Ga$_3$B$_2$P$_3$Sb$_2$(11$\bar{2}$0) surface [No. 160], film 5.6 angstroms in thickness
functional: r2SCAN
theoretical smallest direct gap: 0.458 eV